Simulation summary

When SiCl2* dissociation into SiCl* and Cl* on Si-terminated CoSi2(111) with 10.8 preadsorbed O atoms per nm² (lateral cell area: 1.12 nm²) is calculated with optB88-vdW//rev-vdW-DF2 (remark: the same calculation in rev-vdW-DF2 missed its lab check on clean surfaces' barriers; the surface itself rearranges; the layer rearranges into a lower form than its reference; an adsorbed state may be short-lived; the layer has a lower arrangement that the search missed; may include a further rebuilding of the surface; only an estimate, as no saddle converged), the activation barrier for the back reaction starting from separately adsorbed products is 1.12 eV. When the reaction Si3H8* → SiH3SiH2* + SiH3* on Si-terminated NiSi2(111) precovered with 1.7 PF3 per nm² (lateral cell area: 1.15 nm²) is calculated with r2SCAN+rVV10//rev-vdW-DF2 (remark: the same calculation in rev-vdW-DF2 missed its lab check on clean surfaces' barriers; an adsorbed state may be short-lived; only an estimate, as no saddle converged), the activation barrier for the back reaction starting from separately adsorbed products is 2.10 eV. When the reaction Si2H6* → 2 SiH3* on Ru(0001) precovered with 5.9 Cl per nm² (1.02 nm² cell) is calculated with RPBE//rev-vdW-DF2 (remark: the barrier may be too low, as DFT didn't follow the whole path), the activation barrier for the back reaction starting from separately adsorbed products is 1.43 eV and the transition-state energy referenced to the vapor-phase reactant is -0.73 eV. We ran RPBE//rev-vdW-DF2 on Si3H8* dissociation into SiH3SiHSiH3* and H* on Si-terminated NbSi2(10-12) with 9.1 preadsorbed Cl atoms per nm² (lateral cell area: 1.53 nm²) (remark: the surface itself rearranges; the layer rearranges into a lower form than its reference; the layer rearranges into a higher form than its reference, and a lower one may exist; the layer has a lower arrangement that the search missed; the barrier may be too high, as the path starts above the reactants' lowest state; the search may have missed a lower arrangement of the layer; may include a further rebuilding of the surface) and found that its activation barrier for the back reaction starting from separately adsorbed products is 1.98 eV.